- hexagonal GaN, Be_Ga-V_Ga pair, charge -1, spin 3/2, about C1 symmetry, nucleus: Ga with 4 N at 1.93 to 1.95 Å, 3.93 Å from the atom with the most spin: DD-PBE0 on HSE06 geometries (remark: the isotropic part lacks core polarization) ⁶⁹Ga isotropic hyperfine coupling -30.6 MHz, dipolar hyperfine coupling T(⁶⁹Ga) (A∥ = A_iso + 2T) 0.94 MHz